Computed values

When Rb3PaPu3Se8 (R-3m, rhombohedral) is calculated with r2SCAN+rVV10, the electron density-of-states effective mass is 17 m0, the effective DOS Nc (T = 300 K) is 1.8e+21 cm⁻³, the energy difference from the first conduction band to the next with the same spin is 0.01 eV, the energy of the opposite-spin conduction band minimum above the CBM is 0.97 eV, the DOS effective mass m*_DOS (holes) is 8.0 m0 and the effective density of states in the valence band at 300 K is 5.7e+20 cm⁻³.
When SrEu(CN2)Cl2 (Cm, monoclinic) is calculated with r2SCAN, the electron density-of-states effective mass is 0.40 m0, the effective DOS Nc (T = 300 K) is 6.3e+18 cm⁻³, the energy difference from the first conduction band to the next with the same spin is 0.33 eV, the energy of the opposite-spin conduction band minimum above the CBM is 0.18 eV, the DOS effective mass m*_DOS (holes) is 19 m0 and the effective density of states in the valence band at 300 K is 2.1e+21 cm⁻³.
When Cs4Rb2ZnCoO5 (Cm, monoclinic) is calculated with r2SCAN+U, the electron density-of-states effective mass is 0.44 m0, the effective DOS Nc (T = 300 K) is 7.4e+18 cm⁻³, the energy difference from the first conduction band to the next with the same spin is 0.76 eV, the DOS effective mass m*_DOS (holes) is 22 m0, the effective density of states in the valence band at 300 K is 2.5e+21 cm⁻³ and the energy offset ΔE to the next same-spin valence band is 0.13 eV.
We ran r2SCAN+U on Na2Li2MnO4 (C2/m, monoclinic) and found that its electron density-of-states effective mass is 6.6 m0, its effective DOS Nc (T = 300 K) is 4.2e+20 cm⁻³, its energy difference from the first conduction band to the next with the same spin is 0.79 eV, its energy of the opposite-spin conduction band minimum above the CBM is 0.97 eV, its effective mass of holes is 2.5 m0 and its DOS effective mass m*_DOS (holes) is 3.7 m0.
When Cs2NbAtBr5 (Fmm2) is calculated with r2SCAN+rVV10, the electron density-of-states effective mass is 2.3 m0, the effective DOS Nc (T = 300 K) is 8.8e+19 cm⁻³, the energy difference from the first conduction band to the next with the same spin is 0.11 eV, the effective mass of holes is 12 m0, the DOS effective mass m*_DOS (holes) is 10 m0 and the effective density of states in the valence band at 300 K is 7.9e+20 cm⁻³.
We ran r2SCAN+rVV10 on KLa2AgS4 (Cmcm, orthorhombic) and found that its electron density-of-states effective mass is 1.4 m0, its effective DOS Nc (T = 300 K) is 4.3e+19 cm⁻³, its energy difference between the first and second conduction bands is 0.00 eV, its effective mass of holes is 1.1 m0, its DOS effective mass m*_DOS (holes) is 1.9 m0 and its effective density of states in the valence band at 300 K is 6.5e+19 cm⁻³.
When FrCuUSe3 (Cmcm) is calculated with r2SCAN+rVV10, the electron density-of-states effective mass is 3.7 m0, the effective DOS Nc (T = 300 K) is 1.8e+20 cm⁻³, the energy difference from the first conduction band to the next with the same spin is 0.11 eV, the energy of the opposite-spin conduction band minimum above the CBM is 0.98 eV, the effective mass of holes is 6.0 m0 and the DOS effective mass m*_DOS (holes) is 4.7 m0.
We ran r2SCAN+rVV10 on Li2AgBr3 (Imm2) and found that its electron density-of-states effective mass is 0.39 m0, its effective DOS Nc (T = 300 K) is 6.2e+18 cm⁻³, its energy difference between the first and second conduction bands is 2.81 eV, its effective mass of holes is 2.3 m0, its DOS effective mass m*_DOS (holes) is 6.0 m0 and its effective density of states in the valence band at 300 K is 3.7e+20 cm⁻³.
We ran r2SCAN on Ba5Nb2O10 (Cmc21, orthorhombic) and found that its electron density-of-states effective mass is 1.2 m0, its effective DOS Nc (T = 300 K) is 3.2e+19 cm⁻³, its energy difference between the first and second conduction bands is 0.05 eV, its effective mass of holes is 23 m0, its DOS effective mass m*_DOS (holes) is 18 m0 and its effective density of states in the valence band at 300 K is 2e+21 cm⁻³.
When CsPO3 (P21/c, monoclinic) is calculated with r2SCAN, the electron density-of-states effective mass is 0.45 m0, the effective DOS Nc (T = 300 K) is 7.7e+18 cm⁻³, the energy difference between the first and second conduction bands is 0.92 eV, the effective mass of holes is 21 m0, the DOS effective mass m*_DOS (holes) is 14 m0 and the effective density of states in the valence band at 300 K is 1.3e+21 cm⁻³.
We ran r2SCAN+rVV10 on KAgCdS2 (P2/c, monoclinic) and found that its electron density-of-states effective mass is 0.61 m0, its effective DOS Nc (T = 300 K) is 1.2e+19 cm⁻³, its energy difference between the first and second conduction bands is 0.38 eV, its effective mass of holes is 1.1 m0, its DOS effective mass m*_DOS (holes) is 1.2 m0 and its effective density of states in the valence band at 300 K is 3.2e+19 cm⁻³.
We ran r2SCAN on KAuC2 (P4/mmm) and found that its electron density-of-states effective mass is 1.0 m0, its effective DOS Nc (T = 300 K) is 2.7e+19 cm⁻³, its energy difference between the first and second conduction bands is 1.72 eV, its effective mass of holes is 0.81 m0, its DOS effective mass m*_DOS (holes) is 2.5 m0 and its effective density of states in the valence band at 300 K is 9.8e+19 cm⁻³.
We ran r2SCAN on ZnHfTeO6 (P-31c) and found that its electron density-of-states effective mass is 0.41 m0, its effective DOS Nc (T = 300 K) is 6.6e+18 cm⁻³, its energy difference between the first and second conduction bands is 0.72 eV, its effective mass of holes is 4.6 m0, its DOS effective mass m*_DOS (holes) is 15 m0 and its effective density of states in the valence band at 300 K is 1.5e+21 cm⁻³.
We ran r2SCAN+rVV10 on C7H7ClN2 (Cc, monoclinic) and found that its electron density-of-states effective mass is 2.9 m0, its effective DOS Nc (T = 300 K) is 1.3e+20 cm⁻³, its energy difference between the first and second conduction bands is 0.54 eV, its effective mass of holes is 6.2 m0, its DOS effective mass m*_DOS (holes) is 6.7 m0 and its effective density of states in the valence band at 300 K is 4.4e+20 cm⁻³.
When ReTeSCl4 (I-4, tetragonal) is calculated with r2SCAN+rVV10, the electron density-of-states effective mass is 7.2 m0, the effective DOS Nc (T = 300 K) is 4.8e+20 cm⁻³, the energy difference between the first and second conduction bands is 0.00 eV, the effective mass of holes is 18 m0, the DOS effective mass m*_DOS (holes) is 15 m0 and the effective density of states in the valence band at 300 K is 1.5e+21 cm⁻³.
We ran r2SCAN+U on MgVSiO5 (Cc, monoclinic) and found that its electron density-of-states effective mass is 2.4 m0, its effective DOS Nc (T = 300 K) is 9.5e+19 cm⁻³, its energy difference from the first conduction band to the next with the same spin is 0.06 eV, its energy of the opposite-spin conduction band minimum above the CBM is 0.79 eV, its effective mass of holes is 4.6 m0 and its DOS effective mass m*_DOS (holes) is 4.4 m0.
We ran r2SCAN+rVV10 on Ba2ZnP2 (Ibam, orthorhombic) and found that its electron density-of-states effective mass is 0.55 m0, its effective DOS Nc (T = 300 K) is 1e+19 cm⁻³, its energy difference between the first and second conduction bands is 0.11 eV, its effective mass of holes is 0.55 m0, its DOS effective mass m*_DOS (holes) is 2.8 m0 and its effective density of states in the valence band at 300 K is 1.2e+20 cm⁻³.
We ran r2SCAN on CuCd(AsO4)(OH) (Pnma, orthorhombic) and found that its electron density-of-states effective mass is 4.2 m0, its effective DOS Nc (T = 300 K) is 2.1e+20 cm⁻³, its energy difference from the first conduction band to the next with the same spin is 0.00 eV, its effective mass of holes is 4.5 m0, its DOS effective mass m*_DOS (holes) is 4.1 m0 and its effective density of states in the valence band at 300 K is 2.1e+20 cm⁻³.
We ran r2SCAN+rVV10 on SrSnSe3 (Pnma, orthorhombic) and found that its electron density-of-states effective mass is 0.91 m0, its effective DOS Nc (T = 300 K) is 2.2e+19 cm⁻³, its energy difference between the first and second conduction bands is 0.00 eV, its effective mass of holes is 0.75 m0, its DOS effective mass m*_DOS (holes) is 1.7 m0 and its effective density of states in the valence band at 300 K is 5.6e+19 cm⁻³.
When SrLaAgTe3 (P21/m) is calculated with r2SCAN+rVV10, the electron density-of-states effective mass is 0.75 m0, the effective DOS Nc (T = 300 K) is 1.6e+19 cm⁻³, the energy difference between the first and second conduction bands is 0.43 eV, the effective mass of holes is 0.82 m0, the DOS effective mass m*_DOS (holes) is 2.4 m0 and the effective density of states in the valence band at 300 K is 9.3e+19 cm⁻³.
When KNaMnCl4 (P21/m) is calculated with r2SCAN+U+rVV10, the electron density-of-states effective mass is 0.59 m0, the effective DOS Nc (T = 300 K) is 1.1e+19 cm⁻³, the energy difference from the first conduction band to the next with the same spin is 0.25 eV, the effective mass of holes is 2.4 m0, the DOS effective mass m*_DOS (holes) is 7.7 m0 and the effective density of states in the valence band at 300 K is 5.3e+20 cm⁻³.
We ran r2SCAN+rVV10 on K2PuCl6 (P-1, triclinic) and found that its electron density-of-states effective mass is 10 m0, its effective DOS Nc (T = 300 K) is 8e+20 cm⁻³, its energy difference from the first conduction band to the next with the same spin is 0.26 eV, its energy of the opposite-spin conduction band minimum above the CBM is 1.04 eV, its effective mass of holes is 7.3 m0 and its DOS effective mass m*_DOS (holes) is 5.9 m0.
When Y3Ag3ZrTe8 (R-3m, rhombohedral) is calculated with r2SCAN+rVV10, the electron density-of-states effective mass is 1.0 m0, the effective DOS Nc (T = 300 K) is 2.6e+19 cm⁻³, the energy difference between the first and second conduction bands is 0.00 eV, the effective mass of holes is 0.30 m0, the DOS effective mass m*_DOS (holes) is 0.66 m0 and the effective density of states in the valence band at 300 K is 1.3e+19 cm⁻³.
When KAgMoCl6 (P-31c, trigonal) is calculated with r2SCAN+U+rVV10, the electron density-of-states effective mass is 0.79 m0, the effective DOS Nc (T = 300 K) is 1.8e+19 cm⁻³, the energy difference from the first conduction band to the next with the same spin is 0.00 eV, the energy of the opposite-spin conduction band minimum above the CBM is 1.71 eV, the effective mass of holes is 4.9 m0 and the DOS effective mass m*_DOS (holes) is 3.8 m0.